First-principles data

With r2SCAN, we obtain for SrYPd4In2 (P-6m2, hexagonal) a real part of the relative permittivity at 633 nm of -5.0 and an absorptive part ε2 of the complex permittivity for 633 nm light of 9.7.
With r2SCAN, we obtain for Co7Rh (P-6m2, hexagonal) a real part of the relative permittivity at 633 nm of -6.3 and an absorptive part ε2 of the complex permittivity for 633 nm light of 37.
With r2SCAN, we obtain for MgPd2Ga5 (Immm, orthorhombic) a real part of the relative permittivity at 633 nm of -16 and an absorptive part ε2 of the complex permittivity for 633 nm light of 26.
Calculations on Y2PdPt4Ga3 (P-4m2, tetragonal) with r2SCAN yield a real part of the relative permittivity at 633 nm of -4.4 and an absorptive part ε2 of the complex permittivity for 633 nm light of 15.
With r2SCAN, we obtain for Sc4Ir2Cu3 (P-3m1) a real part of the relative permittivity at 633 nm of -3.4 and an absorptive part ε2 of the complex permittivity for 633 nm light of 18.
With r2SCAN, we obtain for CaZr4Pd5 (P4/mmm, tetragonal) a real part of the relative permittivity at 633 nm of -6.0 and an absorptive part ε2 of the complex permittivity for 633 nm light of 9.5.
With r2SCAN, we obtain for Sc6CoRu (I4/mmm, tetragonal) a real part of the relative permittivity at 633 nm of 5.2 and an absorptive part ε2 of the complex permittivity for 633 nm light of 16.
Calculations on Ca5AuSi2 (I4/mcm) with r2SCAN yield a real part of the relative permittivity at 633 nm of 3.1 and an absorptive part ε2 of the complex permittivity for 633 nm light of 12.
With r2SCAN, we obtain for HfZrNbPd (P4mm, tetragonal) a real part of the relative permittivity at 633 nm of -8.1 and an absorptive part ε2 of the complex permittivity for 633 nm light of 23.
Calculations on Sr4AuN2 (Cmcm, orthorhombic) with r2SCAN+rVV10 yield a real part of the relative permittivity at 633 nm of 5.1 and an absorptive part ε2 of the complex permittivity for 633 nm light of 9.8.
With r2SCAN, we obtain for BaMg2Si2 (P21/m, monoclinic) a real part of the relative permittivity at 633 nm of 15 and an absorptive part ε2 of the complex permittivity for 633 nm light of 16.
Calculations on SrMg4Pd2 (P42/mnm, tetragonal) with r2SCAN yield a real part of the relative permittivity at 633 nm of -12 and an absorptive part ε2 of the complex permittivity for 633 nm light of 10.
Calculations on Heusler Cu2TiIn (Fm-3m, cubic) with r2SCAN yield a real part of the relative permittivity at 633 nm of 2.6 and an absorptive part ε2 of the complex permittivity for 633 nm light of 12.
Calculations on Y2ScAuC (P4/mmm) with r2SCAN yield a real part of the relative permittivity at 633 nm of 1.4 and an absorptive part ε2 of the complex permittivity for 633 nm light of 13.
With r2SCAN, we obtain for TaVIrPt (Pmmm, orthorhombic) a real part of the relative permittivity at 633 nm of 7.9 and an absorptive part ε2 of the complex permittivity for 633 nm light of 26.
Calculations on CaAu2GaSn (P4/nmm) with r2SCAN yield a real part of the relative permittivity at 633 nm of -9.3 and an absorptive part ε2 of the complex permittivity for 633 nm light of 15.